Computed values

compound & case & functional & remark & result \\
\hline
thermal ALD of NiSi on Ni/Si-terminated NiSi(111) using NiCl$_{2}$ and then SiH$_{3}$N(CH$_{3}$)$_{2}$ & doses: 10 Pa for 2 s then 100 Pa for 10 s, with 5 s purges & a mean-field microkinetic model on RPBE//rev-vdW-DF2 (worse than guessing on published processes) & this model missed its lab check; growth from the precursor alone may be false; some by-products' volatility is assumed; saturation is unsure, as dense layers rebuild the surface; self-limited growth, off the film's composition; the amount may depend on the film's assumed reach & net growth per cycle of nickel at a deposition temperature of 300 °C 5.1 atoms/nm²; net growth per cycle of silicon at a deposition temperature of 300 °C 2.5 atoms/nm²; net growth per cycle of nickel at a deposition temperature of 400 °C 7.4 atoms/nm²; net growth per cycle of silicon at a deposition temperature of 400 °C 4.4 atoms/nm² \\
thermal ALD of NiSi2 on Si-terminated NiSi2(111) from Ni(CH2CHCH2)Cp, then Si2Cl6, then H2 & doses: 10 Pa for 2 s then 100 Pa for 10 s then 100 Pa for 10 s, with 5 s purges & a mean-field microkinetic model on RPBE//rev-vdW-DF2 (worse than guessing on published processes) & this model missed its lab check; growth from the precursor alone may be false; the model has no sink for the precursor's carbon, so any that stays limits growth; saturation is unsure, as dense layers rebuild the surface; no growth of NiSi2, with solid C favoured; that may be false, as this functional puts deposition too far uphill; not yet steady & net growth per cycle of nickel at a deposition temperature of 200 °C 0.0062 atoms/nm²; net growth per cycle of silicon at a deposition temperature of 200 °C 0.00 atoms/nm²; net growth per cycle of nickel at a deposition temperature of 300 °C 0.013 atoms/nm²; net growth per cycle of silicon at a deposition temperature of 300 °C 0.00 atoms/nm²; net growth per cycle of nickel at a deposition temperature of 400 °C 0.0078 atoms/nm²; net growth per cycle of silicon at a deposition temperature of 400 °C 0.00 atoms/nm² \\
thermal ALD of Ni2Si on Ni-terminated δ-Ni2Si(100) (axes b < a < c) from Ni(CO)4, then Si3H8 & doses: 10 Pa for 2 s then 100 Pa for 10 s, with 5 s purges & a mean-field microkinetic model on RPBE//rev-vdW-DF2 (worse than guessing on published processes) & this model missed its lab check; growth from the precursor alone may be false; the model has no sink for the precursor's carbon, so any that stays limits growth; saturation is unsure, as dense layers rebuild the surface; unlimited, CVD-like growth from an endless supply of gas, off the film's composition, with solid C favoured & net growth per cycle of nickel at a deposition temperature of 200 °C 2000 atoms/nm²; net growth per cycle of silicon at a deposition temperature of 200 °C 3900 atoms/nm²; net growth per cycle of nickel at a deposition temperature of 300 °C 31000 atoms/nm²; net growth per cycle of silicon at a deposition temperature of 300 °C 62000 atoms/nm²; net growth per cycle of nickel at a deposition temperature of 400 °C 140000 atoms/nm²; net growth per cycle of silicon at a deposition temperature of 400 °C 250000 atoms/nm² \\